First-principles data

[r2SCAN+U] Co36O37 [Cm]: mass density = 5.15 g/cc
[r2SCAN, harmonic] AlTeTm2 [No. 63]: lowest Γ-point optical phonon frequency (r2SCAN, negative if imaginary) = 48 1/cm, r2SCAN maximum zone-center phonon frequency without the nonanalytic correction = 319 1/cm, lowest r2SCAN vibrational frequency among modes that double the unit cell (negative for an imaginary mode) = 28 1/cm, largest-magnitude imaginary frequency in the r2SCAN phonon spectrum (shown as negative, 0 if none) = 0 1/cm, maximum phonon wavenumber at the r2SCAN level = 319 1/cm, mean vibrational frequency from the r²SCAN functional = 136 1/cm
[r²SCAN] FO4Rb3 [No. 71] (remark: the magnetic order is undecided): total magnetic moment per atom = 0.25 μB per atom
[r²SCAN] AlCNb3 [No. 63], interstitial O: binding energy for single-O insertion = 2.77 eV, relaxation volume Ω_rel of an interstitial oxygen atom = 6.7 Å^3, O-induced change in net cell magnetic moment (one atom added) = 0.00 Bohr magnetons
[r²SCAN] Ca2CuIn3 [No. 8]: volume per atom = 24.7 A^3/atom
[r²SCAN] LuO9Ta3 [No. 11] (remark: without LO-TO splitting): ω_max(Γ) = 956 1/cm
[r2SCAN+rVV10] AgGaSeTe [No. 9]: mass density = 5.86 g/cc, energy relative to competing phases = 12 meV atom⁻¹, cohesive energy per atom = 3.25 eV per atom
[band alignment (HSE06, as a correction to r2SCAN+rVV10)] Cl3Sc(0001) [No. 148]: band-edge margin for hydrogen production at pH 7 with the HSE06 hybrid functional = 0.28 eV, HSE06 driving force for water oxidation at pH 7 = 3.65 eV, minimum HSE06 band-edge margin of the lowest-energy surface for straddling the water redox potentials at neutral pH = 0.28 eV